Calculated properties

We ran r2SCAN on La2RuIrGe4 (Amm2) and found that its La 5d orbital occupancy per atom is 2.1, its normalized first moment of the occupied La 5d projected density of states about EF is -2.54 eV, its La 4f orbital occupancy per atom is 0.2, its normalized first moment of the occupied La 4f projected density of states about EF is -1.67 eV, its Ru 4d orbital occupancy per atom is 7.5 and its normalized first moment of the occupied Ru 4d projected density of states about EF is -2.11 eV.

We ran r2SCAN+rVV10 on C8H4F4N2O (P-1) and found that its C 2p orbital occupancy per atom is 2.4, its band center ε_2p − E_VBM of occupied C states is -6.25 eV, its H 1s orbital occupancy per atom is 0.6, its band center ε_1s − E_VBM of occupied H states is -6.25 eV, its O 2p orbital occupancy per atom is 4.7 and its band center ε_2p − E_VBM of occupied O states is -3.79 eV.

When CrZn3 (I4/mmm) is calculated with r2SCAN, the Cr 3d orbital occupancy per atom is 5.4, the normalized first moment of the occupied Cr 3d projected density of states about EF is -1.99 eV, the Zn 3d orbital occupancy per atom is 10 and the normalized first moment of the occupied Zn 3d projected density of states about EF is -7.67 eV.

We ran r2SCAN on Nb2GeSiSb2 (P-4m2) and found that its Nb 4d orbital occupancy per atom is 4.6, its normalized first moment of the occupied Nb 4d projected density of states about EF is -2.77 eV, its Ge 4s orbital occupancy per atom is 1.3, its normalized first moment of the occupied Ge 4s projected density of states about EF is -9.54 eV, its Ge 4p orbital occupancy per atom is 2.7 and its normalized first moment of the occupied Ge 4p projected density of states about EF is -4.23 eV.

When SrLaRh2N2 (P-4m2) is calculated with r2SCAN, the N 2p orbital occupancy per atom is 4.1 and the normalized first moment of the occupied N 2p projected density of states about EF is -4.36 eV.

We ran r2SCAN+rVV10 on C9H15GdO12 (Cc) and found that its Gd 5d orbital occupancy per atom is 1.1, its band center ε_5d − E_VBM of occupied Gd states is -4.10 eV, its Gd 4f orbital occupancy per atom is 7.0, its band center ε_4f − E_VBM of occupied Gd states is -2.65 eV, its H 1s orbital occupancy per atom is 0.4 and its band center ε_1s − E_VBM of occupied H states is -6.59 eV.

When Au2S (Cmcm) is calculated with r2SCAN, the Au 5d orbital occupancy per atom is 9.6, the band center ε_5d − E_VBM of occupied Au states is -3.72 eV, the S 3p orbital occupancy per atom is 4.6 and the band center ε_3p − E_VBM of occupied S states is -4.79 eV.

We ran r2SCAN on RhGe13Si17P (P1) and found that its Rh 4d orbital occupancy per atom is 8.4, its normalized first moment of the occupied Rh 4d projected density of states about EF is -3.18 eV, its Ge 4s orbital occupancy per atom is 1.3, its normalized first moment of the occupied Ge 4s projected density of states about EF is -9.66 eV, its Ge 4p orbital occupancy per atom is 2.7 and its normalized first moment of the occupied Ge 4p projected density of states about EF is -4.09 eV.

When C10H9NO (P21) is calculated with r2SCAN+rVV10, the C 2p orbital occupancy per atom is 2.8, the band center ε_2p − E_VBM of occupied C states is -4.31 eV, the H 1s orbital occupancy per atom is 0.7, the band center ε_1s − E_VBM of occupied H states is -4.98 eV, the O 2p orbital occupancy per atom is 4.6 and the band center ε_2p − E_VBM of occupied O states is -2.89 eV.

When Sr2Ag3In2 (Cmcm) is calculated with r2SCAN, the Ag 4d orbital occupancy per atom is 9.8, the normalized first moment of the occupied Ag 4d projected density of states about EF is -5.10 eV, the In 5s orbital occupancy per atom is 1.4, the normalized first moment of the occupied In 5s projected density of states about EF is -5.48 eV, the In 5p orbital occupancy per atom is 2.6 and the normalized first moment of the occupied In 5p projected density of states about EF is -2.42 eV.

We ran r2SCAN on MgTi2In4 (I4/mmm) and found that its Ti 3d orbital occupancy per atom is 2.9, its normalized first moment of the occupied Ti 3d projected density of states about EF is -1.44 eV, its In 5s orbital occupancy per atom is 1.2, its normalized first moment of the occupied In 5s projected density of states about EF is -5.91 eV, its In 5p orbital occupancy per atom is 2.4 and its normalized first moment of the occupied In 5p projected density of states about EF is -2.91 eV.

When Na2Cu(SO4)2·6H2O (P21/c) is calculated with r2SCAN+U, the O 2p orbital occupancy per atom is 5.0 and the band center ε_2p − E_VBM of occupied O states is -3.22 eV.